{"formula": "Mn2Pd5Au5", "sg": "#12", "xc": "r²SCAN", "log-log slope of magnetic moment versus volume": 0.14, "inverse volume compressibility [GPa]": 158}
{"formula": "BaSr2FeO5", "sg": "#71", "xc": "r²SCAN+U", "log-log slope of magnetic moment versus volume": 0.25, "inverse volume compressibility [GPa]": 108}
{"formula": "V3Pd2Pt3", "sg": "Immm", "xc": "r²SCAN", "log-log slope of magnetic moment versus volume": 2.26, "inverse volume compressibility [GPa]": 197}
{"formula": "MgRu2Sn", "sg": "#225", "xc": "r²SCAN", "log-log slope of magnetic moment versus volume": 3.12, "inverse volume compressibility [GPa]": 173}
{"formula": "ZrTiTe3", "sg": "#11", "xc": "r²SCAN+rVV10", "log-log slope of magnetic moment versus volume": 1.88, "inverse volume compressibility [GPa]": 49.3}
{"formula": "Cu3MnTe4", "sg": "#215", "xc": "r²SCAN+rVV10", "log-log slope of magnetic moment versus volume": 0.16, "inverse volume compressibility [GPa]": 39.8}
{"formula": "VCrIr2", "sg": "#123", "xc": "r²SCAN", "log-log slope of magnetic moment versus volume": 1.66, "inverse volume compressibility [GPa]": 265}
{"formula": "FeIr3Zn2", "sg": "#65", "xc": "r²SCAN", "log-log slope of magnetic moment versus volume": 0.59, "inverse volume compressibility [GPa]": 240}
{"formula": "MgCo2Al", "sg": "#123", "xc": "r²SCAN", "log-log slope of magnetic moment versus volume": 2.22, "inverse volume compressibility [GPa]": 89.7}
{"formula": "ScFe10Si2", "sg": "#71", "xc": "r²SCAN", "log-log slope of magnetic moment versus volume": 0.90, "inverse volume compressibility [GPa]": 144}
{"formula": "Ba3ZnO", "sg": "#221", "xc": "r²SCAN+rVV10", "log-log slope of magnetic moment versus volume": 0.52, "inverse volume compressibility [GPa]": 34.1}
{"formula": "NiPd4Zn", "sg": "P4/mmm", "xc": "r²SCAN", "log-log slope of magnetic moment versus volume": 0.35, "inverse volume compressibility [GPa]": 175}
{"formula": "Ni3Pd", "sg": "#139", "xc": "r²SCAN", "log-log slope of magnetic moment versus volume": 0.55, "inverse volume compressibility [GPa]": 205}
{"formula": "LaCoNi2Ga4", "sg": "#166", "xc": "r²SCAN", "log-log slope of magnetic moment versus volume": 1.63, "inverse volume compressibility [GPa]": 107}
{"formula": "Ba2HoCu3O7", "sg": "Pmmm", "xc": "r²SCAN", "remark": "4f moments left out", "log-log slope of magnetic moment versus volume": 0.07, "inverse volume compressibility [GPa]": 121, "expt.": "bulk modulus = 167 GPa (powder, oxygen content 7-δ, high-pressure X-ray diffraction)"}
{"formula": "Zr2Ni9Zn", "sg": "#123", "xc": "r²SCAN", "log-log slope of magnetic moment versus volume": 1.40, "inverse volume compressibility [GPa]": 188}